r²SCAN gives WAl₆Ca₄O₁₆ (No. 82) an electron occupation of the 3p subshell per aluminum atom of 0.7, an occupied Al 3p band center relative to the valence band maximum of -2.66 eV, an electron occupation of the 5d subshell per tungsten atom of 3.2, an occupied W 5d band center relative to the valence band maximum of -3.86 eV, an electron occupation of the 2p subshell per oxygen atom of 5.2 and an occupied O 2p band center relative to the valence band maximum of -1.85 eV.
r²SCAN predicts that Ir₄NiY₂Si₃ (No. 115) has an electron occupation of the 3p subshell per silicon atom of 2.8 and a normalized first moment of the occupied Si 3p projected density of states about E_F of -4.47 eV.
r²SCAN gives SnAu₃Ag (No. 63) an electron occupation of the 5p subshell per tin atom of 2.9 and a normalized first moment of the occupied Sn 5p projected density of states about E_F of -4.08 eV.
r²SCAN gives Al₅FeLa (No. 123) an electron occupation of the 3p subshell per aluminum atom of 2.0 and a normalized first moment of the occupied Al 3p projected density of states about E_F of -2.98 eV.
r²SCAN gives AlCrTiC (No. 186) an electron occupation of the 2p subshell per carbon atom of 3.3 and a normalized first moment of the occupied C 2p projected density of states about E_F of -4.29 eV.
r²SCAN gives HfNb₃P₆O₂₄ (No. 146) an electron occupation of the 2p subshell per oxygen atom of 4.9 and an occupied O 2p band center relative to the valence band maximum of -6.25 eV.
r²SCAN predicts that Zr2Fe2Ni5 (C2/m) has an electron occupation of the 4d subshell per zirconium atom of 3.2, a normalized first moment of the occupied Zr 4d projected density of states about E_F of -2.65 eV, an electron occupation of the 3d subshell per iron atom of 6.7, a normalized first moment of the occupied Fe 3d projected density of states about E_F of -2.98 eV, an electron occupation of the 3d subshell per nickel atom of 8.8 and a normalized first moment of the occupied Ni 3d projected density of states about E_F of -2.17 eV.
r²SCAN+rVV10 gives C₇H₁₃CoN₁₂ (No. 2) an electron occupation of the 1s subshell per hydrogen atom of 0.6 and an occupied H 1s band center relative to the valence band maximum of -6.51 eV.
r²SCAN+U gives SrFeO₃ (strontium ferrate(IV)) (No. 20) an electron occupation of the 3d subshell per iron atom of 5.6, an occupied Fe 3d band center relative to the valence band maximum of -5.83 eV, an electron occupation of the 2p subshell per oxygen atom of 5.1 and an occupied O 2p band center relative to the valence band maximum of -2.67 eV.
r²SCAN+rVV10 gives Ba₄GeI₄ (No. 12) an electron occupation of the 5p subshell per iodine atom of 5.7 and an occupied I 5p band center relative to the valence band maximum of -4.18 eV.
r²SCAN gives RhSrC₂ (No. 76) an electron occupation of the 4d subshell per rhodium atom of 8.2, a normalized first moment of the occupied Rh 4d projected density of states about E_F of -2.39 eV, an electron occupation of the 2p subshell per carbon atom of 3.3 and a normalized first moment of the occupied C 2p projected density of states about E_F of -4.66 eV.
r²SCAN+U gives VMgAc₂O₆ (No. 148) an electron occupation of the 6d subshell per actinium atom of 1.1, an occupied Ac 6d band center relative to the valence band maximum of -3.97 eV, an electron occupation of the 5f subshell per actinium atom of 0.4, an occupied Ac 5f band center relative to the valence band maximum of -3.49 eV, an electron occupation of the 3d subshell per vanadium atom of 2.9 and an occupied V 3d band center relative to the valence band maximum of -3.66 eV.
r²SCAN gives GaZn₄ (No. 12) an electron occupation of the 3d subshell per zinc atom of 10, a normalized first moment of the occupied Zn 3d projected density of states about E_F of -7.84 eV, an electron occupation of the 4s subshell per gallium atom of 1.7, a normalized first moment of the occupied Ga 4s projected density of states about E_F of -6.63 eV, an electron occupation of the 4p subshell per gallium atom of 3.3 and a normalized first moment of the occupied Ga 4p projected density of states about E_F of -3.77 eV.
r²SCAN predicts that Co₂YGe₂ (No. 129) has an electron occupation of the 4d subshell per yttrium atom of 2.1, a normalized first moment of the occupied Y 4d projected density of states about E_F of -2.78 eV, an electron occupation of the 3d subshell per cobalt atom of 7.9, a normalized first moment of the occupied Co 3d projected density of states about E_F of -1.78 eV, an electron occupation of the 4s subshell per germanium atom of 1.4 and a normalized first moment of the occupied Ge 4s projected density of states about E_F of -9.14 eV.
r²SCAN+rVV10 gives C₁₁H₆F₅NO₂ (No. 2) an electron occupation of the 2p subshell per nitrogen atom of 3.2, an occupied N 2p band center relative to the valence band maximum of -5.97 eV, an electron occupation of the 2p subshell per fluorine atom of 5.1 and an occupied F 2p band center relative to the valence band maximum of -6.60 eV.
r²SCAN gives V4Mo2Al3C3 (C2/c) an electron occupation of the 2p subshell per carbon atom of 3.2 and a normalized first moment of the occupied C 2p projected density of states about E_F of -5.07 eV.
r²SCAN gives IrRuBa₂O₆ (No. 166) an electron occupation of the 2p subshell per oxygen atom of 5.0 and an occupied O 2p band center relative to the valence band maximum of -4.14 eV.
r²SCAN gives In₄Rh₅Mo (No. 123) an electron occupation of the 5p subshell per indium atom of 2.0 and a normalized first moment of the occupied In 5p projected density of states about E_F of -4.15 eV.
r²SCAN predicts that PuULa₂N₆ (No. 14) has an electron occupation of the 5d subshell per lanthanum atom of 1.3, an occupied La 5d band center relative to the valence band maximum of -2.68 eV, an electron occupation of the 4f subshell per lanthanum atom of 0.2, an occupied La 4f band center relative to the valence band maximum of -1.89 eV, an electron occupation of the 6d subshell per uranium atom of 2.0 and an occupied U 6d band center relative to the valence band maximum of -3.24 eV.
r²SCAN gives AuNbTiHf (No. 99) an electron occupation of the 5d subshell per hafnium atom of 3.1, a normalized first moment of the occupied Hf 5d projected density of states about E_F of -2.00 eV, an electron occupation of the 3d subshell per titanium atom of 2.8, a normalized first moment of the occupied Ti 3d projected density of states about E_F of -1.28 eV, an electron occupation of the 4d subshell per niobium atom of 4.5 and a normalized first moment of the occupied Nb 4d projected density of states about E_F of -1.45 eV.
r²SCAN predicts that IrCa (No. 194) has an electron occupation of the 5d subshell per iridium atom of 8.3 and a normalized first moment of the occupied Ir 5d projected density of states about E_F of -2.50 eV.
r²SCAN predicts that NiLuGe₃ (No. 65) has an electron occupation of the 5d subshell per lutetium atom of 2.3, a normalized first moment of the occupied Lu 5d projected density of states about E_F of -3.28 eV, an electron occupation of the 4f subshell per lutetium atom of 14, a normalized first moment of the occupied Lu 4f projected density of states about E_F of -5.43 eV, an electron occupation of the 3d subshell per nickel atom of 8.9 and a normalized first moment of the occupied Ni 3d projected density of states about E_F of -2.77 eV.
r²SCAN gives CoMo₃Zr₂ (No. 194) an electron occupation of the 4d subshell per zirconium atom of 2.9, a normalized first moment of the occupied Zr 4d projected density of states about E_F of -1.82 eV, an electron occupation of the 4d subshell per molybdenum atom of 5.3, a normalized first moment of the occupied Mo 4d projected density of states about E_F of -2.30 eV, an electron occupation of the 3d subshell per cobalt atom of 7.7 and a normalized first moment of the occupied Co 3d projected density of states about E_F of -2.27 eV.
r²SCAN predicts that HfNbCr (Imma) has an electron occupation of the 5d subshell per hafnium atom of 2.9, a normalized first moment of the occupied Hf 5d projected density of states about E_F of -1.41 eV, an electron occupation of the 4d subshell per niobium atom of 4.5, a normalized first moment of the occupied Nb 4d projected density of states about E_F of -1.77 eV, an electron occupation of the 3d subshell per chromium atom of 5.0 and a normalized first moment of the occupied Cr 3d projected density of states about E_F of -1.81 eV.